TaCo2Ag (P4/mmm) by DFT (PBE) -> volume per atom 13.7 Å^3/atom
cubic BaZrO<sub>3</sub> (Pm-3m), Fe-for-Zr substitution, 1 in 8 by vdW-DF2 -> total spin magnetic moment of the cell 4 μ_B, largest atomic spin magnetic moment 3.341 μ_B